Computed values

atomic Ti adsorbed on Al-terminated Al3Ti(110) by rev-vdW-DF2 -> minimum Ti(ads)-Ti(surf) bond distance 2.40 Å, nearest surface Al distance from adsorbate Ti 2.77 Å
Ti(N(CH3)2)Cl2 adsorbed on Al-terminated γ-TiAl(110) by rev-vdW-DF2 -> minimum Ti(ads)-Ti(surf) bond distance 2.77 Å, nearest surface Al distance from adsorbate Ti 2.80 Å, nearest surface Al distance from adsorbate N 1.99 Å, nearest surface Al distance from adsorbate Cl 2.46 Å, Ti-N bond length of the adsorbed species 2.10 Å, C-N bond length of the adsorbed species 1.48 Å